r²SCAN+SOC run on Ag2AlCu (space group P2/m), neutral copper vacancy, 32-atom simulation cell, with respect to the elemental phases (remark: doubtful: it includes the strain energy of another functional's geometry) finished: defect formation energy = 0.60 eV
r2SCAN meta-GGA run on Co3Ni5 (space group Cmmm), gold replacing nickel (site 3 of 3), sublattice concentration 1/20 finished: density of states within about 0.4 eV of the Fermi level = 0.929 states/eV per atom, spin polarisation near the Fermi level = -71.51 %, net spin moment of the cell = 35.67 μB, largest spin moment on one atom = 1.958 μB